DFT results

| formula | space group | functional | remark | result |
|---|---|---|---|---|
| KLuP2O7 (potassium lutetium pyrophosphate) | P2_1/c, #14 | r2SCAN shifted to the HSE06 gap | - | refractive index at 589 nm (at 10° from a) 1.57; refractive index at 589 nm (along b) 1.59; refractive index at 589 nm (nearly perpendicular to the ab plane) 1.59 |
| Sn2Ti2ZnO7 | C2/c, #15 | r2SCAN+rVV10 | - | hydrostatic bulk modulus 30.2 GPa |
| ZrHf3C2Te2 | P3m1, #156 | r2SCAN meta-GGA | - | shear modulus 102 GPa; Young's modulus 249 GPa; Poisson ratio 0.22; density 10.6 g/cm³; hydrostatic bulk modulus 148 GPa; universal anisotropy index 0.04 |
| Cr2HoNaO8 | I-4m2, #119 | r2SCAN meta-GGA | - | electron effective mass 1.30 m_e |
| In3IrSc3Ge2 | P-62m, #189 | r2SCAN meta-GGA | - | states at Fermi level with spin-orbit coupling 0.28 per eV per atom |
| ZnCsF4 | C2/c, #15 | r2SCAN meta-GGA | - | field gradient Vzz (Cs) -0.98 ×10²¹ V/m²; field gradient's asymmetry (Cs) 0.35; quadrupole coupling size (Cs) 0.082 MHz; highest NQR line (Cs) 0.017 MHz; field gradient Vzz (Zn) -2.45 ×10²¹ V/m²; field gradient's asymmetry (Zn) 0.56 |
| Zr8C4O | P-4m2 | r2SCAN meta-GGA | - | mean interband ε2 from 800 to 2500 nm 28 |
| C4H12Cl2CuN20 | P4nc, #104 | r2SCAN+rVV10 shifted to the HSE06 gap | - | refractive index at long wavelengths 1.69; electronic permittivity 2.87; refractive index at 589 nm 1.71; birefringence at long wavelengths 0.056; birefringence at 589 nm 0.060; Abbe number 52 |
| Mo3V4Nb | Pmmm, #47 | r2SCAN meta-GGA | - | interband ε2 (0.5 eV) 89; interband ε2 (0.75 eV) 37; interband ε2 (1 eV) 29; interband ε2 (1.25 eV) 27; interband ε2 (1.5 eV) 27; interband ε2 (2 eV) 29 |
| Ti4Pb2O9F2 | C2/m, #12 | r2SCAN meta-GGA | - | elastic constant (C46) 3.7 GPa |
| CuAu2Zn | P4/mmm | r2SCAN meta-GGA | - | resistivity times mean free path along worst axis 8.21 ×10⁻¹⁶ Ω m² |
| LaGaAl2 | Amm2 | r2SCAN meta-GGA | - | formation energy -0.55 eV/atom |
| ErAsTe | Pnma, #62 | HSE06 hybrid DFT | 4f levels left out | calculated least direct gap 0.59 eV; calculated band gap with spin-orbit coupling 0.50 eV; calculated least direct gap with spin-orbit coupling 0.54 eV |
| PdCs3S2 | R-3c, #167 | r2SCAN+rVV10 | - | effective density of valence states at 300 K 3.8e+20 per cm³; distance to the next valence band of its spin 0.00 eV; distance to the valence top of the other spin 0.21 eV |
| Cu2CaAs2 | I4/mmm, #139 | r2SCAN meta-GGA | - | reflectance (450 nm) 42 %; reflectance (550 nm) 42 %; reflectance (633 nm) 41 %; reflectance (650 nm) 41 % |
| Ba2NdNbO6 (barium neodymium niobate) | C2/m, #12 | r2SCAN meta-GGA | - | quadrupole coupling size (Nb) 5.66 MHz; highest NQR line (Nb) 0.878 MHz |